DFT results

amorphous SiO2 with 4.1 OH groups per square nanometer, reaction O-Si(OMe)3* + H2O → O-Si(OH)(OMe)2* + MeOH (co-reactant's ligand exchange; following O-H* + Si(OMe)4 → O-Si(OMe)3* + MeOH; the grafted Si is bonded to one O of the surface), 1.45 nm² slab cell by r2SCAN+rVV10 (remark: one patch of a glass that a learned potential made) => zero-point correction to the activation barrier (from the adsorbed state) -0.07 eV, zero-point correction to the transition-state energy (relative to the separated reactants) 0.03 eV, zero-point correction to the adsorption energy before reaction 0.10 eV, zero-point correction to the reaction energy (from the separated reactants to the separated products) 0.05 eV
slab model of the orthorhombic Pca21 ZrO2 (001) surface (free-standing, 6 cation layers), polar c axis, +1.5% in-plane biaxial strain, unpassivated, face labels refer to the polarization before relaxation by r2SCAN+rVV10 (remark: not checked against measurements; the film left that phase as it relaxed, and what it became depends on the search) => mean bond length of O bound to 3 cations (at the polarization's positive face) 2.06 Å, mean Bader charge of O bound to 3 cations (at the polarization's positive face) -1.29 e